Computed values

Q: What does DSH give for vacancy-ordered double perovskite Rb2TiCl6 in Fm-3m?
A: The computed lowest direct band-gap energy E_dir is 5.549 eV.

Task: estimate the GGA-PBEsol result for TlLaSTe in R3m, #160.
Answer: incompressibility 35 GPa

Task: estimate the HISS+SOC result for VNi in P4/mmm.
Answer: lowest zone-centre optic mode frequency (negative when imaginary) 199.8 cm^-1

Experimentally, AlP (F-43m) has a cohesive energy of 197.6 kcal/mol (atomization energy per formula unit).
Task: estimate the AFQMC result for AlP in P42/mnm.
Answer: cohesive energy (E_coh) 4.237 eV per atom